Computed values

We ran LDA on V6Mo3TiCr2 (Immm) (remark: doubtful: it includes the strain energy of another functional's geometry) and found that its mixing energy relative to V2MoCr and V2MoTi in the Fm-3m structure is 7.531 meV/atom.